First-principles data

At the DFT (PBE) level, a (10-10) slab of V<sub>2</sub>C (space group P-3m1) (12.4-Å-thick slab) shows a workfunction of 2.73 eV.
At the DFT (PBE) level, a (0001) slab of W<sub>4</sub>Re (space group R-3m) (4.5-Å-thick slab) shows a DOS near E<sub>F</sub> (about ±0.2 eV) of 1.103 states/eV per atom.
At the PW91 level, a (100) slab of ordered PtGe<sub>0.5</sub>Si<sub>0.5</sub> (space group Pmn2<sub>1</sub>) (9.1-Å-thick slab) (remark: doubtful) shows a DOS near E<sub>F</sub> (about ±0.2 eV) of 0.398 states/eV per atom.
At the r2SCAN+rVV10 level, neutral Ar at an interstitial site (Ar<sub>i</sub>) in wurtzite HgS (space group P6<sub>3</sub>mc) (36-atom cell, S-rich growth conditions) (remark: doubtful: it includes the strain energy of another functional's geometry) shows a defect formation enthalpy ΔH<sub>f</sub> of 2.19 eV.